Calculated properties

* Ti2IrGe2 (P4/mnc), neutral iridium-site vacancy (V_Ir), 40-atom cell: r²SCAN electronic density of states near the Fermi level (within about 0.4 eV) 0.677 states/eV per atom
* Sc4Rh2NiGa (R-3m), Hf substituting for Sc (next to 1 Ga, 3 Ni, 4 Rh and 6 Sc), 1 in 16: HSE electronic density of states near the Fermi level (within about 0.4 eV) 0.435 states/eV per atom
* Ti3IrRh2 (P4/mmm), vanadium at the titanium position (next to 8 Rh and 4 Ti), 1 in 12: r2SCAN+D3(BJ) electronic density of states near the Fermi level (within about 0.4 eV) 0.897 states/eV per atom, spin polarization near the Fermi level 5.43 %, largest atomic spin magnetic moment 1.887 μ_B
* ZrTaC2 (P3m1), neutral zirconium-site vacancy (V_Zr) (site 3 of 3), 36-atom cell: r²SCAN electronic density of states near the Fermi level (within about 0.4 eV) 0.241 states/eV per atom
* LaZnSi (P63/mmc): GGA-PBEsol electronic density of states near the Fermi level (within about 0.4 eV) 0.623 states/eV per atom
* TaW3S2Se6 (P-6m2), arsenic at the selenium position (As_Se) (site 1 of 3), 1 in 18: HSE06+D3(BJ) electronic density of states near the Fermi level (within about 0.4 eV) 0.152 states/eV per atom
* Mg3Pd5AuZn3 (Imm2): GGA-PBEsol electronic density of states near the Fermi level (within about 0.4 eV) 0.263 states/eV per atom, modulus of rigidity (Hill average) 56.33 GPa, VRH-averaged elastic modulus E 147.9 GPa, highest Gamma-point phonon wavenumber of the calculated cell 291.3 cm⁻¹, Poisson's ratio (Hill) 0.313, isotropic aggregate VP 4.699 km s⁻¹
* NbIr7 (Fm-3m): HISS electronic density of states near the Fermi level (within about 0.4 eV) 0.516 states/eV per atom
* MgZr2N (R3m), neutral O interstitial, 28-atom cell: GGA-PBEsol electronic density of states near the Fermi level (within about 0.4 eV) 0.589 states/eV per atom
* Ba2In5Al3 (C222): GGA-PBEsol electronic density of states near the Fermi level (within about 0.4 eV) 0.292 states/eV per atom
* CrIr6Pd (P4/mmm): TASK electronic density of states near the Fermi level (within about 0.4 eV) 0.847 states/eV per atom, spin polarization near the Fermi level 20.85 %, largest atomic spin magnetic moment 2.899 μ_B
* ScRuGa5 (P4/mmm), tantalum at the scandium position (Ta_Sc), 1 in 4: r²SCAN electronic density of states near the Fermi level (within about 0.4 eV) 0.345 states/eV per atom
* Zr2NiSi2 (C2/m), germanium at the silicon position (Ge_Si) (4-fold site), 1 in 12: DFT-LDA electronic density of states near the Fermi level (within about 0.4 eV) 0.554 states/eV per atom
* Sr2ScAu4Ga3 (P-4m2), neutral Sc-on-Ga antisite (4-fold site), 30-atom cell: HSE electronic density of states near the Fermi level (within about 0.4 eV) 0.480 states/eV per atom
* C15 TaV2 (Fd-3m), titanium at the vanadium position (Ti_V), 1 in 16: WC electronic density of states near the Fermi level (within about 0.4 eV) 1.375 states/eV per atom
* BaIrIn4 (Pmma), aluminum at the indium position (Al_In) (next to 2 Ir), 1 in 16: GGA-PBEsol electronic density of states near the Fermi level (within about 0.4 eV) 0.366 states/eV per atom